First-principles data

compound, space group, method, plasma energy [eV], rms band velocity at the Fermi level [×10⁵ m/s], ρ0λ product [×10⁻¹⁶ Ω m²], smallest intraband plasma frequency [eV], max. plasma freq. [eV], resistivity scaling figure of merit ρλ for the best axis [×10⁻¹⁶ Ω m²]
Y-Zn-Ga compound Y2ZnGa, P4/mmm, r2SCAN, 3.78, 4.59, 17.9, 3.46, 3.93, 16.0
Sr-Ru-Pt-In compound Sr2RuPtIn4, Amm2, r2SCAN, 3.85, 5.03, 17.7, 2.67, 4.65, 12.1